compound  symmetry  functional  total DOS at the Fermi energy calculated with SOC [per eV per atom]
Sn2ZnAu  R3m, no. 160  r2SCAN  0.40